3C-carborundum (F4̄3m, cubic), Pt dopant on a C site, charge +2, no free-carrier scattering, 1e20 defects/cm³ | HSE06 (partly with r2SCAN force constants) + T-matrix and Boltzmann transport (remark: the same calculation in r2SCAN missed its lab check on dopants that give free carriers; the defect's scattering is probably a little low; from a small supercell, whose images affect the defect strongly) | average phonon-defect scattering rate at 2 THz 25 ns⁻¹ | average phonon-defect scattering rate at 3 THz 100 ns⁻¹ | average phonon-defect scattering rate at 4 THz 27 ns⁻¹ | average phonon-defect scattering rate at 6 THz 35 ns⁻¹ | average phonon-defect scattering rate at 8 THz 100 ns⁻¹ | average phonon-defect scattering rate at 12 THz 120 ns⁻¹